Q: What does PBEsol on HSE06 geometries give for the Ga–vacancy pair in Ge (at the measured lattice, charge 0, spin 1/2, about Cs symmetry, nucleus: Ge with 4 Ge at 2.45 to 2.48 Å, 2.48 Å from the atom with the most spin, mean of 2 alike) (remark: sensitive to the k-mesh; rough, as it's sensitive to the k-mesh; the isotropic part lacks core polarization)?
A: The a_iso(⁷³Ge) is -6.74 MHz and the uniaxial part (A∥ − A_iso)/2 of the Ge-73 hyperfine tensor is -1.59 MHz.